Compound	System	Method	Remark	Result
product complex of the gas-phase abstraction Mo((CH3)3CN)2Cl2 + SiH3 → Mo((CH3)3CN)2Cl + SiH3Cl	doublet state	ωB97M-V//ωB97X-D3(BJ)	not checked against measurements	enthalpy at 298 K relative to the separated reactants -96.9 kJ/mol
oxygen vacancy (V_O) in the vicinity of the β-Ga2O3(010)/amorphous SiO2 interface	a-SiO2 side, 4.3 Å from interface 1, site with 2 Si nearest neighbors	HSE	one site in one model	net spin moment (charge state +2) 0.00 μB; shortest distance across the vacancy, Si-Si (charge state +2) 4.77 Å
gaseous V(tBu)Cl3	name: (tert-butyl)trichlorovanadium	binary-encounter-Bethe (BEB) theory on G0W0 levels//ωB97X-D3(BJ)	not checked against measurements	total electron-impact ionization cross section at 70 eV 25.3 Å²; total electron-impact ionization cross section at 100 eV 24.6 Å²; total electron-impact ionization cross section at 200 eV 19.4 Å²; total electron-impact ionization cross section at 500 eV 11.3 Å²; total electron-impact ionization cross section at 1000 eV 6.84 Å²
monoclinic zirconium(IV) oxide	(Nb_Zr + Y_Zr) complex, charge -1, spin 1/2, about C1 symmetry, nucleus: O with 3 Zr at 2.16 to 2.27 Å and 1 Nb at 2.17 Å, 2.17 Å from the atom with the most spin	HSE	-	principal ¹⁷O hyperfine value (smallest in size) 4.13 MHz; principal ¹⁷O hyperfine value (middle in size) -4.43 MHz; principal ¹⁷O hyperfine value (largest in size) 5.05 MHz; core-polarization part of the isotropic ¹⁷O hyperfine coupling 1.02 MHz